First-principles data

gas-phase dissociation GeF(dmamp) → GeF + dmamp, dmamp: 1-dimethylamino-2-methyl-2-propoxo
functional: B2GP-PLYP-D3(BJ)//ωB97X-D3(BJ)
remark: not checked against measurements
energy required to break the bond at T = 0 K: 4.95 eV